Calculated properties

1. In₂Al₄Te₃Se₃, nanosheet: r2SCAN+D4 (remark: doubtful: it includes the strain energy of another functional's geometry) E_mix (reference: In₂TeSe and Al₂TeSe sheets of the same type) 1.353 meV atom⁻¹
2. InAl₅Te₃Se₃, nanosheet: DFT (r2SCAN) E_mix (reference: In₂TeSe and Al₂TeSe sheets of the same type) 6.663 meV atom⁻¹
3. In₄Al₂Te₃Se₃, nanosheet: DFT (r2SCAN) E_mix (reference: In₂TeSe and Al₂TeSe sheets of the same type) 2.605 meV atom⁻¹